Computed values

orthorhombic ordered Sn$_{0.5}$Si$_{0.5}$O$_2$ [Cmmm, No. 65], +0.75% (001) biaxial strain
functional: GW (G0W0@PBE)
calculated direct gap E$_g$,dir: 3.992 eV

rock-salt aluminum antimonide
functional: PBE
E$_f$: 0.04 eV atom⁻¹
measured: AlSb (cubic, F-43m): formation enthalpy = -50.2 kJ/mol, or -0.26 eV/atom (298 K)

ZnSiN2 [R3m], at 9 GPa
functional: PBE+D3(BJ)
a: 3.012 Å
length of lattice vector c: 15.35 Å
crystallographic density D$_x$: 5.018 g/cm3
average distance from each atom to its closest neighbor: 1.760 Å
distance from silicon to the closest atom in its first coordination shell: 1.637 Å
longest Si–X distance (X = first-shell neighbor): 1.637 Å

Ta6HfC7 [Immm]
functional: r2SCAN
E$_f$: -0.81 eV atom⁻¹

orthorhombic intermetallic AuGa$_3$ [Amm2, No. 38], +4.5% (001) biaxial strain
functional: PBE
calculated VBM–CBM gap: 0.00 eV

trigonal TaSi$_2$C$_3$ [P3m1, No. 156]
functional: PET-MAD-S 1.6 (machine-learned potential)
Voigt–Reuss–Hill shear modulus: 123.9 GPa
isotropic Young's modulus in the Voigt–Reuss–Hill (VRH) scheme: 310.4 GPa
elastic modulus C$_{11}$: 400.4 GPa
elastic modulus C$_{12}$: 93.87 GPa
elastic modulus C$_{13}$: 110.8 GPa
elastic modulus C$_{33}$: 455.4 GPa

monoclinic B$_2$NP [Cm, No. 8], under uniaxial strain of -1.2% in the [001] direction
functional: r²SCAN+rVV10
calculated VBM–CBM gap: 0.00 eV

CsCl-type RuSi [Pm-3m], +2% biaxial strain in the (001) plane
functional: r2SCAN
min. optical phonon freq. at Γ (imag. as negative): 206.8 1/cm